{"formula": "ordered Hf1.5Zr1.5N4", "sg": "Pmmn", "case": "(031)-oriented surface", "xc": "r2SCAN", "remark": "may be polar", "surface energy [J/m2]": 1.95}
{"formula": "CsAsS", "sg": "C2/m", "case": "(11-1) surface", "xc": "r2SCAN+rVV10", "surface energy [J/m2]": 0.20}
{"formula": "HgIn2SnP4", "sg": "I-42m", "case": "(103) surface", "xc": "r2SCAN", "surface energy [J/m2]": 0.66}
{"formula": "LiMnCuAl", "sg": "F-43m", "case": "(210) surface", "xc": "r2SCAN", "surface energy [J/m2]": 1.51}
{"formula": "antifluorite Ca2Si", "case": "(110)-oriented surface", "xc": "r2SCAN", "surface energy [J/m2]": 0.73}
{"formula": "As1 Cs1 Rb1 Te3 Tl1", "sg": "P2_13", "case": "(211)-oriented surface", "xc": "r2SCAN+rVV10", "remark": "may be polar", "surface energy [J/m2]": 0.34}
{"formula": "Zn3Be2S5", "sg": "I-4m2", "case": "(118) surface", "xc": "r2SCAN", "surface energy [J/m2]": 0.67}
{"formula": "MgAlB4", "sg": "Cmmm", "case": "(221) surface", "xc": "r2SCAN", "surface energy [J/m2]": 1.80}
{"formula": "ordered MgTe0.5Se0.5", "sg": "P6_3/mmc", "case": "(11-20)-oriented surface", "xc": "r2SCAN+rVV10", "surface energy [J/m2]": 0.63}
{"formula": "Nb9 Zr1", "sg": "P4/m", "case": "(100)-oriented surface, alternative termination", "xc": "r2SCAN", "surface energy [J/m2]": 2.16}
{"formula": "Ag6 Ge3 P12 Si4 Sn3", "sg": "Cm", "case": "(21-1)-oriented surface", "xc": "r2SCAN+rVV10", "surface energy [J/m2]": 1.02}
{"formula": "Li11 Nb12 O36", "sg": "P1", "case": "(114)-oriented surface", "xc": "r2SCAN", "remark": "perhaps lowered by a distortion", "surface energy [J/m2]": 0.83}
{"formula": "P6 Pt4 Sr1", "sg": "C2/c", "case": "(001)-oriented surface", "xc": "r2SCAN", "remark": "may be polar", "surface energy [J/m2]": 1.42}
{"formula": "As1 Ca1 F2 Sc1", "sg": "P6_3mc", "case": "(0001)-oriented surface", "xc": "r2SCAN", "remark": "may be polar", "surface energy [J/m2]": 0.57}
{"formula": "scheelite-type CaMoO4", "case": "(001)-oriented surface", "xc": "r2SCAN", "surface energy [J/m2]": 0.56}
{"formula": "PON", "sg": "Ima2", "case": "(100) surface", "xc": "r2SCAN", "surface energy [J/m2]": 1.18}
{"formula": "Pt3 V1", "sg": "P6_3/mmc", "case": "(10-13)-oriented surface", "xc": "r2SCAN", "surface energy [J/m2]": 1.94}
{"formula": "Ni5 Si3", "sg": "C2/c", "case": "(30-1)-oriented surface, NM calculation", "xc": "r2SCAN", "surface energy [J/m2]": 1.89}
{"formula": "B1 Sc3 Sn1", "sg": "Pm-3m", "case": "(110)-oriented surface", "xc": "r2SCAN", "surface energy [J/m2]": 1.64}
{"formula": "Sc2AsTe", "sg": "P63/mmc", "case": "(10-12) surface", "xc": "r2SCAN+rVV10", "surface energy [J/m2]": 1.18}
{"formula": "MgPtTeO6", "sg": "P42nm", "case": "(100) surface", "xc": "r2SCAN", "surface energy [J/m2]": 1.61}
{"formula": "Hf1 Pt1 Ru1 Sb2 Zr1", "sg": "Pmm2", "case": "(112)-oriented surface", "xc": "r2SCAN", "remark": "may be polar", "surface energy [J/m2]": 1.70}
{"formula": "β-MnS", "sg": "F-43m", "case": "(110) surface", "xc": "r2SCAN", "surface energy [J/m2]": 0.65}
{"formula": "Al1 Ba4 La4 N3 O21 Ti7", "sg": "P1", "case": "(102)-oriented surface", "xc": "r2SCAN", "remark": "may be polar", "surface energy [J/m2]": 1.20}
{"formula": "Ge1 Mo6 Os1", "sg": "Pm-3", "case": "(110)-oriented surface", "xc": "r2SCAN", "surface energy [J/m2]": 2.88}
{"formula": "SrCo2Al9", "sg": "P6/mmm", "case": "(20-21) surface, no spin", "xc": "r2SCAN", "surface energy [J/m2]": 1.41}
{"formula": "Au1 Cs1 Zn2", "sg": "R3m", "case": "(01-18)-oriented surface", "xc": "r2SCAN", "surface energy [J/m2]": 0.47}
{"formula": "TaW6", "sg": "R-3m", "case": "(21-37) surface", "xc": "r2SCAN+D4", "surface energy [J/m2]": 3.96}
{"formula": "As2 Ba2 Cl1 La1", "sg": "Pmmn", "case": "(001)-oriented surface", "xc": "r2SCAN", "surface energy [J/m2]": 0.29}
{"formula": "YZrO3", "sg": "C2", "case": "(11-1) surface", "xc": "r2SCAN", "remark": "may be polar", "surface energy [J/m2]": 1.17}
{"formula": "Cs2 Cu4 Ge4 Rb1 Se12 Tl1", "sg": "P4cc", "case": "(201)-oriented surface", "xc": "r2SCAN", "remark": "perhaps lowered by a distortion", "surface energy [J/m2]": 0.22}
{"formula": "N1 O3 W1 Y1", "sg": "P4_1", "case": "(001)-oriented surface", "xc": "r2SCAN", "surface energy [J/m2]": 0.94}